Computed values

r²SCAN+U gives Ni(VO)₂(PO₄)₂(101̄) (P2₁/c) (V termination above 2 O) a specific surface energy of 1.22 J m-2.

r²SCAN+U predicts that BaNd₂NiO₅(010) (Immm) (2 O termination above BaNd₂NiO) has a specific surface energy of 0.89 J m-2.